1. orthorhombic Ba₂LaTi₃O₉ (space group Cmmm, orthorhombic): r²SCAN+U maximum ρλ over the transport axes 54.0 ×10⁻¹⁶ Ω m², current spin polarisation P 100 %
2. tetragonal Y₂MnNi₃As₄ (space group P4̄m2, tetragonal): r2SCAN maximum ρλ over the transport axes 52.0 ×10⁻¹⁶ Ω m²
3. monoclinic Ca₂NiIO₆ (space group P2₁/c, monoclinic): r²SCAN+U maximum ρλ over the transport axes 160 ×10⁻¹⁶ Ω m², current spin polarisation P 21 %
4. CeRuIn (space group C2/m): r2SCAN maximum ρλ over the transport axes 45.2 ×10⁻¹⁶ Ω m²
5. orthorhombic Ba₂Pd₂Zn (space group Immm, orthorhombic): r2SCAN maximum ρλ over the transport axes 23.3 ×10⁻¹⁶ Ω m²
6. tetragonal ZrNb₂Ru₃ (space group P4/mmm, tetragonal): r2SCAN maximum ρλ over the transport axes 12.3 ×10⁻¹⁶ Ω m², current spin polarisation P 6 %
7. rhombohedral Mg₅Nb₃N₈ (space group R3̄m, rhombohedral): r2SCAN maximum ρλ over the transport axes 32.9 ×10⁻¹⁶ Ω m²
8. rhombohedral SrNiCu₂ (space group R3̄m, rhombohedral): r2SCAN maximum ρλ over the transport axes 30.2 ×10⁻¹⁶ Ω m²
9. PuNi3-type YIr₃: r2SCAN maximum ρλ over the transport axes 15.5 ×10⁻¹⁶ Ω m²
10. tetragonal Pt₂NiGe (space group I4/mcm, tetragonal): r2SCAN maximum ρλ over the transport axes 86.2 ×10⁻¹⁶ Ω m²
11. LaPaPt2Ge2 (space group P-3m1): r2SCAN maximum ρλ over the transport axes 120 ×10⁻¹⁶ Ω m²
12. hexagonal HoPdZn (space group P6̄2m, hexagonal): r2SCAN maximum ρλ over the transport axes 20.4 ×10⁻¹⁶ Ω m²